G0W0@ωB97X-D3(BJ)//ωB97X-D3(BJ) predicts that gaseous GaF(OH) (name: fluoro(hydroxo)gallium) (remark: not checked against measurements) has a negative of the energy of occupied level 7 relative to vacuum, counted from the highest, degenerate levels grouped of 15.6 eV, a negative of the energy of occupied level 8 relative to vacuum, counted from the highest, degenerate levels grouped of 17.4 eV, a negative of the energy of occupied level 9 relative to vacuum, counted from the highest, degenerate levels grouped of 27.5 eV, a negative of the energy of occupied level 10 relative to vacuum, counted from the highest, degenerate levels grouped of 30.3 eV, a negative of the energy of occupied level 11 relative to vacuum, counted from the highest, degenerate levels grouped of 31.3 eV and a negative of the energy of occupied level 12 relative to vacuum, counted from the highest, degenerate levels grouped of 35.2 eV. G0W0@ωB97X-D3(BJ)//ωB97X-D3(BJ) predicts that gaseous Zr(OMe) (name: methoxozirconium) (remark: not checked against measurements) has a negative of the energy of occupied level 7 relative to vacuum, counted from the highest, degenerate levels grouped of 22.4 eV, a negative of the energy of occupied level 8 relative to vacuum, counted from the highest, degenerate levels grouped of 30.4 eV, a negative of the energy of occupied level 9 relative to vacuum, counted from the highest, degenerate levels grouped of 36.5 eV and a negative of the energy of occupied level 10 relative to vacuum, counted from the highest, degenerate levels grouped of 37.8 eV. G0W0@ωB97X-D3(BJ)//ωB97X-D3(BJ) gives gaseous CI3 (name: triiodomethyl radical) (remark: not checked against measurements) a negative of the energy of occupied level 7 relative to vacuum, counted from the highest, degenerate levels grouped of 13.6 eV, a negative of the energy of occupied level 8 relative to vacuum, counted from the highest, degenerate levels grouped of 17.3 eV, a negative of the energy of occupied level 9 relative to vacuum, counted from the highest, degenerate levels grouped of 18.0 eV, a negative of the energy of occupied level 10 relative to vacuum, counted from the highest, degenerate levels grouped of 21.8 eV, a negative of the energy of occupied level 11 relative to vacuum, counted from the highest, degenerate levels grouped of 24.2 eV and a negative of the energy of occupied level 12 relative to vacuum, counted from the highest, degenerate levels grouped of 24.7 eV. G0W0@ωB97X-D3(BJ)//ωB97X-D3(BJ) gives gaseous SiCl(NH2)2 (name: diamidochlorosilicon) (remark: not checked against measurements) a negative of the energy of occupied level 7 relative to vacuum, counted from the highest, degenerate levels grouped of 12.4 eV, a negative of the energy of occupied level 8 relative to vacuum, counted from the highest, degenerate levels grouped of 13.6 eV, a negative of the energy of occupied level 9 relative to vacuum, counted from the highest, degenerate levels grouped of 14.0 eV, a negative of the energy of occupied level 10 relative to vacuum, counted from the highest, degenerate levels grouped of 14.8 eV, a negative of the energy of occupied level 11 relative to vacuum, counted from the highest, degenerate levels grouped of 17.1 eV and a negative of the energy of occupied level 12 relative to vacuum, counted from the highest, degenerate levels grouped of 17.4 eV. G0W0@ωB97X-D3(BJ)//ωB97X-D3(BJ) predicts that gaseous ZrCl3(SMe) (name: trichloro(methanethiolato)zirconium) (remark: not checked against measurements) has a negative of the energy of occupied level 7 relative to vacuum, counted from the highest, degenerate levels grouped of 13.6 eV, a negative of the energy of occupied level 8 relative to vacuum, counted from the highest, degenerate levels grouped of 16.0 eV, a negative of the energy of occupied level 9 relative to vacuum, counted from the highest, degenerate levels grouped of 20.7 eV, a negative of the energy of occupied level 10 relative to vacuum, counted from the highest, degenerate levels grouped of 24.6 eV, a negative of the energy of occupied level 11 relative to vacuum, counted from the highest, degenerate levels grouped of 24.8 eV and a negative of the energy of occupied level 12 relative to vacuum, counted from the highest, degenerate levels grouped of 38.5 eV. G0W0@ωB97X-D3(BJ)//ωB97X-D3(BJ) gives gaseous Cr(CO)5(N2) (name: pentacarbonyl(dinitrogen)chromium) (remark: not checked against measurements) a negative of the energy of occupied level 7 relative to vacuum, counted from the highest, degenerate levels grouped of 15.7 eV, a negative of the energy of occupied level 8 relative to vacuum, counted from the highest, degenerate levels grouped of 15.9 eV, a negative of the energy of occupied level 9 relative to vacuum, counted from the highest, degenerate levels grouped of 16.2 eV, a negative of the energy of occupied level 10 relative to vacuum, counted from the highest, degenerate levels grouped of 16.8 eV, a negative of the energy of occupied level 11 relative to vacuum, counted from the highest, degenerate levels grouped of 17.0 eV and a negative of the energy of occupied level 12 relative to vacuum, counted from the highest, degenerate levels grouped of 18.8 eV. G0W0@ωB97X-D3(BJ)//ωB97X-D3(BJ) predicts that gaseous La(OH)3 (name: trihydroxolanthanum) (remark: not checked against measurements) has a negative of the energy of occupied level 7 relative to vacuum, counted from the highest, degenerate levels grouped of 25.6 eV, a negative of the energy of occupied level 8 relative to vacuum, counted from the highest, degenerate levels grouped of 28.8 eV and a negative of the energy of occupied level 9 relative to vacuum, counted from the highest, degenerate levels grouped of 29.5 eV. G0W0@ωB97X-D3(BJ)//ωB97X-D3(BJ) predicts that gaseous GaMeI (name: iodo(methyl)gallium) (remark: not checked against measurements) has a negative of the energy of occupied level 7 relative to vacuum, counted from the highest, degenerate levels grouped of 14.3 eV, a negative of the energy of occupied level 8 relative to vacuum, counted from the highest, degenerate levels grouped of 14.5 eV, a negative of the energy of occupied level 9 relative to vacuum, counted from the highest, degenerate levels grouped of 20.7 eV, a negative of the energy of occupied level 10 relative to vacuum, counted from the highest, degenerate levels grouped of 22.4 eV and a negative of the energy of occupied level 11 relative to vacuum, counted from the highest, degenerate levels grouped of 26.6 eV. G0W0@ωB97X-D3(BJ)//ωB97X-D3(BJ) gives gaseous As(vinyl)2 (name: divinylarsenic) (remark: not checked against measurements) a negative of the energy of occupied level 7 relative to vacuum, counted from the highest, degenerate levels grouped of 11.4 eV, a negative of the energy of occupied level 8 relative to vacuum, counted from the highest, degenerate levels grouped of 11.5 eV, a negative of the energy of occupied level 9 relative to vacuum, counted from the highest, degenerate levels grouped of 13.9 eV, a negative of the energy of occupied level 10 relative to vacuum, counted from the highest, degenerate levels grouped of 14.2 eV, a negative of the energy of occupied level 11 relative to vacuum, counted from the highest, degenerate levels grouped of 15.5 eV and a negative of the energy of occupied level 12 relative to vacuum, counted from the highest, degenerate levels grouped of 16.0 eV. G0W0@ωB97X-D3(BJ)//ωB97X-D3(BJ) gives gaseous SiCl(OH)3 (name: chlorotrihydroxysilane) (remark: not checked against measurements) a negative of the energy of occupied level 7 relative to vacuum, counted from the highest, degenerate levels grouped of 20.3 eV, a negative of the energy of occupied level 8 relative to vacuum, counted from the highest, degenerate levels grouped of 25.5 eV, a negative of the energy of occupied level 9 relative to vacuum, counted from the highest, degenerate levels grouped of 31.9 eV and a negative of the energy of occupied level 10 relative to vacuum, counted from the highest, degenerate levels grouped of 32.7 eV. G0W0@ωB97X-D3(BJ)//ωB97X-D3(BJ) predicts that gaseous MnS (name: manganese monosulfide) (remark: not checked against measurements) has a negative of the energy of occupied level 7 relative to vacuum, counted from the highest, degenerate levels grouped of 18.9 eV and a negative of the energy of occupied level 8 relative to vacuum, counted from the highest, degenerate levels grouped of 19.0 eV. G0W0@ωB97X-D3(BJ)//ωB97X-D3(BJ) predicts that gaseous Sb(SH)2 (name: bis(sulfanyl)antimony) (remark: not checked against measurements) has a negative of the energy of occupied level 7 relative to vacuum, counted from the highest, degenerate levels grouped of 11.7 eV, a negative of the energy of occupied level 8 relative to vacuum, counted from the highest, degenerate levels grouped of 13.7 eV, a negative of the energy of occupied level 9 relative to vacuum, counted from the highest, degenerate levels grouped of 14.2 eV, a negative of the energy of occupied level 10 relative to vacuum, counted from the highest, degenerate levels grouped of 16.7 eV, a negative of the energy of occupied level 11 relative to vacuum, counted from the highest, degenerate levels grouped of 17.4 eV and a negative of the energy of occupied level 12 relative to vacuum, counted from the highest, degenerate levels grouped of 22.3 eV.